With r2SCAN+rVV10, we obtain for the reaction O-H* + O-Y(OH)2* → (O)2Y(OH)* + H2O (condensation; following O-H* + YCp3 → O-Y(C5H5)2* + CpH and then O-Y(C5H5)2* + H2O → O-Y(C5H5)(OH)* + CpH and then O-Y(C5H5)(OH)* + H2O → O-Y(OH)2* + CpH; the grafted Y is bonded to two O and one OH of the surface) on amorphous SiO2 with 4.1 OH per nm² (1.45 nm² cell) (remark: a surface group had already gained or lost an atom, unlike in the equation; one patch of a glass that a learned potential made; the starting fragment isn't quite the equation's) a zero-point correction to the activation barrier (from the start of the path) of -0.05 eV.